Calculated properties

Formula, Symmetry, Case, Method, Remark, Result
orthorhombic Pd8InSn2, Immm, "neutral antisite palladium on the tin sublattice, simulation box of 33 atoms", HSE, -, electronic density of states near the Fermi level (within about 0.4 eV) 0.299 states/eV per atom
tetragonal MnFeZrSi2, I-4m2, "titanium substitutional on zirconium, 1/5 substitution", r²SCAN, -, electronic density of states near the Fermi level (within about 0.4 eV) 0.450 states/eV per atom; electron spin polarization in an energy window around EF 16.72 %; cell spin magnetic moment 24.04 μB; maximum local spin moment 2.847 μB
trigonal Ca3LaPt8, P3m1, "neutral missing calcium atom (next to 4 Ca and 12 Pt), simulation box of 36 atoms", r²SCAN, -, electronic density of states near the Fermi level (within about 0.4 eV) 0.520 states/eV per atom
Sc4CSe3, Cmmm, "neutral Sc vacancy (12-fold site), 32-atom cell", OFR2, -, electronic density of states near the Fermi level (within about 0.4 eV) 0.336 states/eV per atom
trigonal ZrRh3Zn2, P-3m1, -, HSE, -, electronic density of states near the Fermi level (within about 0.4 eV) 0.283 states/eV per atom
tetragonal V4MnAl, P4/mmm, -, HSE, -, electronic density of states near the Fermi level (within about 0.4 eV) 0.724 states/eV per atom
rhombohedral TiNbC, R3m, "silicon substitutional on carbon (site 2 of 2), 1/8 substitution", GGA-PBEsol, doubtful: this method may have relaxed the cell to another structure than the given one, electronic density of states near the Fermi level (within about 0.4 eV) 0.738 states/eV per atom
URuSn, P31m, -, GGA-PBEsol, -, electronic density of states near the Fermi level (within about 0.4 eV) 1.847 states/eV per atom; electron spin polarization in an energy window around EF 61.55 %; maximum local spin moment 1.364 μB
hexagonal LaPdGa, P-6m2, -, WC, -, electronic density of states near the Fermi level (within about 0.4 eV) 0.768 states/eV per atom; Hill shear modulus 15.72 GPa; aggregate Young's modulus Y (VRH) 44.31 GPa; C11 127.8 GPa; C12 110.9 GPa; C13 63.78 GPa
tetragonal TiPt8, I4/mmm, "germanium substitutional on platinum (next to 11 Pt and 1 Ti), doped with 2.5% germanium", r2SCAN+SOC, -, electronic density of states near the Fermi level (within about 0.4 eV) 0.772 states/eV per atom
tetragonal LaSnSe, P4/nmm, -, GGA-PBEsol, -, electronic density of states near the Fermi level (within about 0.4 eV) 0.538 states/eV per atom
monoclinic IrCo2Cu2Al5, C2/m, "gallium substitutional on aluminum (next to 3 Al, 3 Co, 3 Cu and 2 Ir), 1/15 substitution", r2SCAN+SOC, -, electronic density of states near the Fermi level (within about 0.4 eV) 0.460 states/eV per atom
Sc2Hf3NbN6, C2/m, -, r²SCAN, -, electronic density of states near the Fermi level (within about 0.4 eV) 0.247 states/eV per atom
hexagonal ruthenium monoboride (RuB), P-6m2, "nitrogen substitutional on boron, doped with 5.56% nitrogen", WC, -, electronic density of states near the Fermi level (within about 0.4 eV) 0.317 states/eV per atom
tetragonal CuTi4InSe8, I-4m2, "neutral antisite copper on the selenium sublattice (next to 1 Cu and 3 Ti), simulation box of 28 atoms", WC, -, electronic density of states near the Fermi level (within about 0.4 eV) 0.555 states/eV per atom; electron spin polarization in an energy window around EF 49.49 %; cell spin magnetic moment 6.641 μB; maximum local spin moment 0.908 μB
monoclinic RuSnSe, P2_1/c, -, GGA-PBEsol, -, electronic density of states near the Fermi level (within about 0.4 eV) 0.724 states/eV per atom; Hill shear modulus 39.79 GPa; aggregate Young's modulus Y (VRH) 107.2 GPa; VRH Poisson's ratio 0.346; longitudinal wave speed cL in a polycrystal 4.509 km s⁻¹; transverse wave speed cT in a polycrystalline solid 2.187 km s⁻¹
tetragonal LaAg2Sn2, P4/nmm, "indium substitutional on tin (4-fold site), doped with 12.5% indium", LAK, -, electronic density of states near the Fermi level (within about 0.4 eV) 0.387 states/eV per atom
orthorhombic La2AuAl7, C222, "thallium substitutional on aluminum (site 5 of 5), 1/21 substitution", GGA-PBEsol, -, electronic density of states near the Fermi level (within about 0.4 eV) 0.378 states/eV per atom
tetragonal Hf2FeIr, P4/mmm, "ruthenium substitutional on iron, 1/8 substitution", GGA-PBEsol, -, electronic density of states near the Fermi level (within about 0.4 eV) 0.604 states/eV per atom; electron spin polarization in an energy window around EF 32.71 %; cell spin magnetic moment 5.503 μB; maximum local spin moment 1.164 μB
monoclinic Sr2Mg2AgAu3Zn2, C2, -, GGA-PBEsol, -, electronic density of states near the Fermi level (within about 0.4 eV) 0.467 states/eV per atom; alloy formation enthalpy from the Imm2 parent compounds SrMgAg2Zn and SrMgAu2Zn -11.68 meV per atom
hexagonal Mo4Cr3, P6/mmm, "neutral missing molybdenum atom (14-fold site), simulation box of 28 atoms", r²SCAN, -, electronic density of states near the Fermi level (within about 0.4 eV) 0.910 states/eV per atom
Hf3Rh4In, R-3m, "neutral Hf vacancy (8-fold site), 32-atom cell", HISS, -, electronic density of states near the Fermi level (within about 0.4 eV) 0.524 states/eV per atom
orthorhombic ScNiZn4, Pmma, "tungsten substitutional on scandium, 1/4 substitution", HISS, -, electronic density of states near the Fermi level (within about 0.4 eV) 0.286 states/eV per atom
orthorhombic tin telluride (SnTe), Fmmm, -, rVV10, doubtful: it relaxed to a cell whose proportions differ from the given one's by over 8%, electronic density of states near the Fermi level (within about 0.4 eV) 0.255 states/eV per atom